Computed values

According to rMGGAC, L12 PtCu3 (+3% uniaxial strain along [110]) (remark: doubtful: the run may have ended in a false, metastable or unconverged electronic or spin state) has a density of states within about 0.2 eV of the Fermi level of 0.421 states/eV per atom and a mean Fermi velocity of 6.317 10⁵ m/s.

According to MS0, Ca2LaInN (No. 123) has a density of states within about 0.2 eV of the Fermi level of 0.780 states/eV per atom.

At the BLYP level, CaAu2Ga3 (No. 191) shows a density of states within about 0.2 eV of the Fermi level of 0.389 states/eV per atom.

At the DFT (LDA) level, Ir2ZnAl (No. 225) shows a density of states within about 0.2 eV of the Fermi level of 0.251 states/eV per atom and a mean Fermi velocity of 9.518 10⁵ m/s.

At the OFR2 level, TiPdAl (P63/mmc) (+1% biaxial strain in the (0001) plane) shows a density of states within about 0.2 eV of the Fermi level of 0.710 states/eV per atom, an energy relative to the unstrained cell of 2.221 meV/atom and a mean in-plane stress, positive in tension of 2.705 GPa.

At the OFR2 level, LaPt3P (P4mm) shows a density of states within about 0.2 eV of the Fermi level of 0.574 states/eV per atom.

According to vdW-DF-cx, NbTe2 (R3m) has a density of states within about 0.2 eV of the Fermi level of 0.942 states/eV per atom and a mean Fermi velocity of 2.463 10⁵ m/s.

At the optPBE-vdW level, Ti3Zn2NiInAl2 (No. 38) shows a density of states within about 0.2 eV of the Fermi level of 0.757 states/eV per atom.

At the hybrid DFT (HSE06) level, Ag3CuIn2 (No. 6) (+1.5% shear strain between [001] and [010]) shows a density of states within about 0.2 eV of the Fermi level of 0.228 states/eV per atom, an energy relative to the unstrained cell of 0.492 meV/atom and a shear stress of 0.506 GPa.

At the WC level, LuCoIrGe2 (No. 119) shows a density of states within about 0.2 eV of the Fermi level of 0.444 states/eV per atom.

At the DFT (LDA) level, V2Pt3Zn (No. 123) shows a density of states within about 0.2 eV of the Fermi level of 0.588 states/eV per atom, a shear modulus (Hill average) of 129.7 GPa, a Young's modulus (Hill average) of 334.4 GPa, an elastic constant C11 of 525.2 GPa, an elastic constant C12 of 101.1 GPa and an elastic constant C13 of 187.1 GPa.

According to MS-PBEl, Ti2WSi2 (No. 127) has a density of states within about 0.2 eV of the Fermi level of 0.386 states/eV per atom.

At the DFT (r2SCAN) level, CdSiAs2 (No. 115) shows a density of states within about 0.2 eV of the Fermi level of 0.057 states/eV per atom, a shear modulus (Hill average) of 30.49 GPa, a Young's modulus (Hill average) of 79.41 GPa, an elastic constant C11 of 117.4 GPa, an elastic constant C12 of 26.74 GPa and an elastic constant C13 of 50.88 GPa.

At the rMS-RPBEl level, LaScPS (No. 160) shows a density of states within about 0.2 eV of the Fermi level of 0.361 states/eV per atom and a mean Fermi velocity of 6.274 10⁵ m/s.

According to DFT (r2SCAN), Pt5Pd (Cmmm) has a density of states within about 0.2 eV of the Fermi level of 1.716 states/eV per atom.

At the DFT (r2SCAN) level, Ca2Pt3Ag (R-3m) shows a density of states within about 0.2 eV of the Fermi level of 0.517 states/eV per atom, a Drude plasma energy (mean over directions) of 4.458 eV, a Drude plasma energy (in the basal plane) of 4.630 eV, a Drude plasma energy (along c) of 4.092 eV, a resistivity times mean free path, ρλ (mean over directions) of 14.98 10⁻¹⁶ Ω m² and a resistivity times mean free path, ρλ (in the basal plane) of 14.24 10⁻¹⁶ Ω m².